First-principles data

crystal  case  method  remark  result
ZrO2(-111) (monoclinic, hydroxylated, bridging OH at 4.5 nm⁻²)  I atom (bonded to Si, and to Zr of the surface; accepting 2 H bonds from O) of intact adsorbed SiH2I2, surface coverage 0.75 nm⁻²  r2SCAN ΔSCF on r2SCAN+rVV10 geometries  not checked against measurements; at best metastable, as a reacted form is lower; a bond of the surface opens  core-level I 3d5/2 binding-energy shift (relative to I bonded to Si in gaseous SiH2I2) -3.04 eV; initial-state part of the I 3d5/2 shift (relative to I bonded to Si in gaseous SiH2I2) -1.52 eV; final-state (screening) part of the I 3d5/2 shift (relative to I bonded to Si in gaseous SiH2I2) -1.52 eV
OH-terminated α-cristobalite SiO2(101) bearing 4.9 single Si–OH groups per square nanometer  I atom (bonded to Ta; one of 5 alike) of intact adsorbed TaI5, surface coverage 0.61 nm⁻²  HSE06 ΔSCF on r2SCAN+rVV10 geometries  not checked against measurements  core-level I 3d5/2 binding-energy shift (relative to I bonded to Ta in gaseous TaI5, a mean over 5 such atoms) -0.72 eV
clean (0001) surface of β-Si3N4  I atom (in H2ISi; bonded to Si, and to Si of the surface) of reacted SiH2I2 (split into H2ISi (on N and Si) and I (on Si)), surface coverage 0.67 nm⁻²  r2SCAN ΔSCF on r2SCAN+rVV10 geometries  not checked against measurements; the surface is metastable, as it has a lower form; other products may be lower  core-level I 3d5/2 binding-energy shift (relative to I bonded to Si in gaseous SiH2I2) -0.06 eV; initial-state part of the I 3d5/2 shift (relative to I bonded to Si in gaseous SiH2I2) 1.38 eV; final-state (screening) part of the I 3d5/2 shift (relative to I bonded to Si in gaseous SiH2I2) -1.44 eV
pristine (010) facet of Pnma NiSi (smallest lattice constant b)  I atom (in I2Ti; bonded to Ti, and to Ni of the surface; one of 2 alike) of reacted TiI4 (split into I2Ti (on Ni and Si), I (on Si) and I (on Ni)), surface coverage 0.89 nm⁻²  RPBE ΔSCF on r2SCAN+rVV10 geometries  not checked against measurements; the thin slab distorts; the surface is metastable, as it has a lower form; other products may be lower  core-level I 3d5/2 binding-energy shift (relative to I bonded to Ti in gaseous titanium tetraiodide, after adding the adsorbate-free surface's work function) -2.30 eV